DFT results

Q: What does r2SCAN+rVV10, without spin-orbit coupling, over all directions give for InSc3S6 (space group I41/amd, #141)?
A: The electron effective mass is 0.41 m_0.

Task: estimate the HSE06 with spin-orbit coupling where it matters result for AlPrBa2Se5 (space group Cmc21, #36) (carriers: both) (remark: without spin-orbit coupling).
Answer: electron effective mass 0.47 m_0

Q: What does HSE06 with spin-orbit coupling where it matters, over all directions give for In4CdP4S (space group R3m, #160)?
A: The electron effective mass is 0.11 m_0.

Task: estimate the r2SCAN, without spin-orbit coupling, over all directions result for SnSi3O8 (space group P3221, #154).
Answer: electron effective mass 0.72 m_0

Q: What does r2SCAN+D4, without spin-orbit coupling give for SbCl3F2 (space group I-4, #82)?
A: The electron effective mass is 0.81 m_0.

Task: estimate the HSE06 with spin-orbit coupling where it matters, over all directions result for NbHoSr2O6 (space group I4/m, #87) (remark: without spin-orbit coupling).
Answer: electron effective mass 0.89 m_0

Task: estimate the DFT (r2SCAN) result for Zn3MgO4 (space group Cm, #8).
Answer: electron effective mass 0.26 m_0

Task: estimate the DFT (r2SCAN) result for NbKSI4 (space group C2, #5).
Answer: electron effective mass 1.81 m_0

Task: estimate the HSE06 with spin-orbit coupling where it matters, over all directions result for InGeSe (space group R-3m, #166).
Answer: electron effective mass 0.10 m_0

Q: What does HSE06 with spin-orbit coupling where it matters, over all directions give for 2H-MoS2 (space group P63/mmc, #194)?
A: The electron effective mass is 0.64 m_0.
In the lab, MoS2 (P63/mmc) shows an electron mass of 0.85 m_e (approximate, electron-doped surface layer, density of order 1e13 cm-2, ARPES).

Q: What does HSE06 with spin-orbit coupling where it matters, over all directions give for ilmenite-type MgGeO3 (space group R-3, #148)?
A: The electron effective mass is 0.36 m_0.

Task: estimate the DFT (r2SCAN) result for SrBaNBr (space group R3m, #160).
Answer: electron effective mass 0.62 m_0